DFT results

PBEsol on HSE06 geometries run on monoclinic ZrO2, F–Ga defect pair (F_i–Ga_Zr), charge -1, spin 1/2, about C1 symmetry, nucleus: Zr with 7 O at 2.09 to 2.29 Å and 1 F at 2.15 Å, 2.22 Å from the atom with the most spin (remark: this charge is never the stable one; the isotropic part lacks core polarization) finished: ⁹¹Zr dipolar hyperfine term T (A∥ = a_iso + 2T) = 0.55 MHz
DD-PBE0 on HSE06 geometries run on ordered Hf0.5Zr0.5O2 (#7), N–Al defect pair (N_O–Al_Hf), polar orthorhombic phase, Hf and Zr in alternate (001) planes, charge +3, spin 1/2, on the O site with 2 Hf and 1 Zr at a mean 2.11 Å, about C1 symmetry, nucleus: Zr with 7 O at 2.09 to 2.28 Å, 3.19 Å from the atom with the most spin (remark: the isotropic part lacks core polarization) finished: ⁹¹Zr dipolar hyperfine term T (A∥ = a_iso + 2T) = -1.61 MHz